Compound & Case & Functional & Remark & Core-level Cu 2p3/2 binding energy (from the Fermi level, calibrated to one measured line) [eV] & Core-level Cu 2p3/2 binding-energy shift (relative to the substrate's own line) [eV] & Initial-state part of the Cu 2p3/2 shift (relative to the substrate's own line) [eV] & Final-state (screening) part of the Cu 2p3/2 shift (relative to the substrate's own line) [eV] \\
\hline
bare Cu(111) & surface Cu atom (bonded to 9 Cu, and to Cl and Sn of the adsorbate; level with the adsorbate-free surface's top heavy atom) beside reacted SnCl4 (split into Cl2Sn (on Cu) and 2 × Cl (on Cu)), coverage 1.14 per nm² & r²SCAN ΔSCF on r²SCAN+rVV10 geometries & its lab check passed, but had no case like this; other products may be lower & 932.92 & 0.11 & 0.05 & 0.06 \\